Simulation summary

Formula	Symmetry	System	Functional	Result
CuZr	Cm	-4.5% [001] uniaxial strain	PBEsol	volume 17 Å³/atom
Hg2Zn5S7	I-4m2	biaxially strained by -3% in the (001) plane	r2SCAN	computed band gap 1.1 eV